crystal & space group & system & functional & remark & result \\
\hline
TaPb$_2$F$_9$ & P2$_1$3 & - & r2SCAN+rVV10 & - & volume 19 A^3/atom \\
MgZnGeSeBrCl3 & Pm & - & r2SCAN & - & density 3.26 g/cm^3; energy above the lowest-energy combination of other phases 28 meV/atom; cohesive energy (E$_{coh}$) 3.15 eV atom⁻¹ \\
Rh$_2$HgS$_4$ & P2/m & - & G0W0@r2SCAN (with r2SCAN's spin-orbit coupling added) & - & computed direct bandgap E$_g$,dir (G0W0 with SOC) 0.83 eV; computed difference between the direct and fundamental band gaps (G0W0+SOC) 0.10 eV \\
GaGeSe & R-3m & - & vdW-DF-cx & - & formation energy per atom -0.4 eV atom⁻¹ \\
SrAu2O4 & P42/mmc & - & r2SCAN+rVV10 & - & shear modulus of elasticity 31 GPa; tensile modulus 79 GPa \\
WAlBiO$_6$ & P2$_1$/c & - & r2SCAN & - & bulk elastic modulus 131 GPa \\
La2InGe2 & P4/mbm & (310) surface & r2SCAN & - & surface formation energy 0.9 J m-2 \\
Ti$_9$Ca$_{10}$H$_4$O$_{26}$ & Pm & - & r2SCANh & - & computed minimum direct energy gap 3.14 eV; density 3.73 g/cm^3; energy above the lowest-energy combination of other phases 39 meV/atom \\
Al$_2$Mn$_4$Bi$_2$PbCaO$_{16}$ & P1 & - & r2SCAN+U+rVV10 & - & energy of exfoliation 41.3 meV/Å²; exfoliation energy E$_{exf}$ (dispersion term omitted) 20.3 meV/Å² \\
Ba$_2$GeSi$_3$ & Pnma & - & r2SCAN & - & formation energy per atom -0.5 eV atom⁻¹ \\
InRhCoZr$_5$ & P4/mmm & - & r2SCAN & the magnetic order is undecided & net spin moment 0.0 μB per atom \\
Mn2Fe3 & C2/c & (010) surface & r2SCAN & - & surface formation energy 2.0 J m-2 \\
Nb$_4$Ta$_2$Ba$_4$O$_{13}$ & I4/mmm & - & a learned potential, on a structure that the potential relaxed and DFT didn't & - & V$_{MLIP}$ (MLIP-relaxed geometry, not DFT-relaxed) 14.03 A^3/atom; formation energy from a machine-learning potential on its own relaxed structure without DFT relaxation -2.956 eV atom⁻¹; MLIP energy above competing phases (MLIP-relaxed structure, no DFT relaxation) 37 meV/atom \\
ZnMg$_3$Sb$_2$N$_6$ & P2$_1$ & - & r2SCAN+rVV10 & - & formation energy per atom -0.4 eV atom⁻¹ \\
Co$_7$Te$_3$O$_{20}$ & P2/m & - & r2SCAN+U & - & shear modulus of elasticity 119 GPa; tensile modulus 300 GPa \\
Hg$_3$Te$_2$F$_2$ & I2$_1$3 & - & r2SCAN+rVV10 & - & volume 25 A^3/atom \\